r2SCAN meta-GGA gives Pb$_2$CaAsBr$_2$Cl (space group P4/mmm) a mean density of states in a window of roughly ±0.2 eV centred on E$_F$ of 0.075 states/eV per atom.

r2SCAN meta-GGA gives AlPbP (space group P3m1) a mean density of states in a window of roughly ±0.2 eV centred on E$_F$ of 0.432 states/eV per atom.

DFT-LDA gives SnGe2 (space group P-3m1) (+0.5% biaxial strain in the (0001) plane) a mean density of states in a window of roughly ±0.2 eV centred on E$_F$ of 0.042 states/eV per atom, an energy relative to the unstrained structure of 0.573 meV atom⁻¹ and a mean in-plane stress σ$_∥$ (positive = tensile) of 0.695 GPa.

DFT (PBEsol) predicts that the Pt-Ag-Cu compound PtAgCu (space group P3m1) has a mean density of states in a window of roughly ±0.2 eV centred on E$_F$ of 0.352 states/eV per atom, an average v$_F$ of 8.554 10⁵ m/s, an isotropic shear modulus μ (Hill approximation) of 64.96 GPa, an E$_{Hill}$ of 174.6 GPa, an elastic tensor component C$_{11}$ of 315.8 GPa and an elastic tensor component C$_{12}$ of 137.6 GPa.